DFT results

1T-PtS2 by r2SCAN+rVV10 -> electrons per atom (filled shells, Pt 5d) 8.2, band centre from the valence band top (filled shells, Pt 5d) -4.35 eV, electrons per atom (filled shells, S 3p) 4.4, band centre from the valence band top (filled shells, S 3p) -3.78 eV
monoclinic PbC10N2H8Br2 in #12 by r2SCAN+rVV10 -> electrons per atom (filled shells, Pb 6p) 1.1, band centre from the valence band top (filled shells, Pb 6p) -2.43 eV, electrons per atom (filled shells, C 2p) 2.8, band centre from the valence band top (filled shells, C 2p) -5.25 eV, electrons per atom (filled shells, Br 4p) 5.5, band centre from the valence band top (filled shells, Br 4p) -1.57 eV
Fe5Ga3 in Cmmm by r2SCAN -> electrons per atom (filled shells, Fe 3d) 6.7, band centre from the Fermi level (filled shells, Fe 3d) -2.94 eV, electrons per atom (filled shells, Ga 4s) 1.2, band centre from the Fermi level (filled shells, Ga 4s) -7.61 eV, electrons per atom (filled shells, Ga 4p) 2.6, band centre from the Fermi level (filled shells, Ga 4p) -4.33 eV
PrPdSb in P63/mmc by r2SCAN -> electrons per atom (filled shells, Pr 5d) 2.1, band centre from the Fermi level (filled shells, Pr 5d) -2.86 eV, electrons per atom (filled shells, Pd 4d) 9.4, band centre from the Fermi level (filled shells, Pd 4d) -3.42 eV, electrons per atom (filled shells, Sb 5s) 1.5, band centre from the Fermi level (filled shells, Sb 5s) -10.18 eV
hexagonal Y3Zr in #187 by r2SCAN -> electrons per atom (filled shells, Y 4d) 2.1, band centre from the Fermi level (filled shells, Y 4d) -1.00 eV, electrons per atom (filled shells, Zr 4d) 3.0, band centre from the Fermi level (filled shells, Zr 4d) -0.99 eV
triclinic CsRb6Au2O in #1 by r2SCAN -> electrons per atom (filled shells, O 2p) 5.3, band centre from the Fermi level (filled shells, O 2p) -1.76 eV
rhombohedral Ba2ZrTaS6 in #166 by r2SCAN -> electrons per atom (filled shells, Ba 5p) 6.0, band centre from the valence band top (filled shells, Ba 5p) -13.78 eV, electrons per atom (filled shells, Zr 4d) 2.8, electrons per atom (filled shells, Ta 5d) 3.7, electrons per atom (filled shells, S 3p) 4.9, band centre from the valence band top (filled shells, S 3p) -3.31 eV
Sc4W2Ge3C3 in C2/c by r2SCAN -> electrons per atom (filled shells, Sc 3d) 1.9, band centre from the Fermi level (filled shells, Sc 3d) -2.82 eV, electrons per atom (filled shells, W 5d) 4.8, band centre from the Fermi level (filled shells, W 5d) -3.53 eV, electrons per atom (filled shells, Ge 4s) 1.5, band centre from the Fermi level (filled shells, Ge 4s) -8.86 eV
monoclinic MnInSn2S5 in #4 by r2SCAN+rVV10 -> electrons per atom (filled shells, Mn 3d) 5.3, band centre from the valence band top (filled shells, Mn 3d) -3.25 eV, electrons per atom (filled shells, In 5s) 0.9, band centre from the valence band top (filled shells, In 5s) -6.85 eV, electrons per atom (filled shells, In 5p) 1.6, electrons per atom (filled shells, Sn 5s) 1.7
monoclinic Y4CoAl in #15 by r2SCAN -> electrons per atom (filled shells, Y 4d) 2.1, band centre from the Fermi level (filled shells, Y 4d) -1.42 eV, electrons per atom (filled shells, Co 3d) 7.9, band centre from the Fermi level (filled shells, Co 3d) -1.88 eV, electrons per atom (filled shells, Al 3p) 2.5, band centre from the Fermi level (filled shells, Al 3p) -1.53 eV
monoclinic CaCrAs2O7 in #14 by r2SCAN+U -> electrons per atom (filled shells, O 2p) 4.9, band centre from the valence band top (filled shells, O 2p) -4.87 eV
monoclinic Ba4RhPd in #14 by r2SCAN -> electrons per atom (filled shells, Ba 5p) 6.0, band centre from the Fermi level (filled shells, Ba 5p) -13.92 eV, electrons per atom (filled shells, Rh 4d) 9.1, band centre from the Fermi level (filled shells, Rh 4d) -1.54 eV, electrons per atom (filled shells, Pd 4d) 9.7, band centre from the Fermi level (filled shells, Pd 4d) -2.66 eV
La5RhSe4 in I4/mmm by r2SCAN+rVV10 -> electrons per atom (filled shells, Se 4p) 4.5, band centre from the Fermi level (filled shells, Se 4p) -4.32 eV
tetragonal Cu2AsO4 in #141 by r2SCAN+U -> electrons per atom (filled shells, Cu 3d) 9.5, band centre from the Fermi level (filled shells, Cu 3d) -3.41 eV, electrons per atom (filled shells, As 4s) 0.6, band centre from the Fermi level (filled shells, As 4s) -11.26 eV, electrons per atom (filled shells, As 4p) 1.2, band centre from the Fermi level (filled shells, As 4p) -7.36 eV
rhombohedral BaNi(CO3)2 in #148 by r2SCAN+U -> electrons per atom (filled shells, Ba 5p) 6.0, band centre from the valence band top (filled shells, Ba 5p) -10.68 eV, electrons per atom (filled shells, Ni 3d) 8.2, band centre from the valence band top (filled shells, Ni 3d) -2.48 eV, electrons per atom (filled shells, C 2p) 1.4, band centre from the valence band top (filled shells, C 2p) -6.18 eV
orthorhombic TiNb5 in #65 by r2SCAN -> electrons per atom (filled shells, Ti 3d) 2.8, band centre from the Fermi level (filled shells, Ti 3d) -1.22 eV, electrons per atom (filled shells, Nb 4d) 4.3, band centre from the Fermi level (filled shells, Nb 4d) -1.65 eV